crystal  space group  system  theory  result  experiment
chalcopyrite ZnSnP2  -  +2% biaxial strain parallel to (001), zero out-of-plane strain  B3LYP  theoretical Eg^dir 1.658 eV; median of the optical transition energies 4.881 eV  unstrained ZnSnP2 (I-42d): band gap 1.66 eV
trigonal Hf2VS4Te2  No. 156  -  vdW-DF-C09  net magnetic moment μ 0.1 μB per atom  -
orthorhombic MoReS2Te2  No. 44  (001) in-plane biaxial strain of +1.6%  SevenNet-0 (machine-learned potential)  volume per atom 23 Å^3/atom  -
Mo3Te4  R-3  -  PET-OMat-S (machine-learned potential)  c44 24.38 GPa; polycrystalline Poisson's ratio ν (Hill average) 0.294; longitudinal wave velocity of the polycrystalline aggregate 2.872 km s⁻¹; transverse sound velocity vt of the polycrystalline aggregate 1.551 km s⁻¹; ΘD (elastic) 173.8 K  -
monoclinic Cd3Hg3Se5Te  No. 12  -  r2SCAN  DOS within ~0.4 eV of EF 0.303 states/eV per atom  -
triclinic AgCd2AlSe4  No. 1  ordering with P1 symmetry, 54% of pairs unlike  HSEsol  theoretical bandgap energy 0.7 eV  -
monoclinic Ta4ReSe10  No. 8  -  HSE03  DOS within ~0.4 eV of EF 0.344 states/eV per atom  -
Cd2Hg2STe3  P3m1  -  HSE06  volume per atom 33 Å^3/atom  -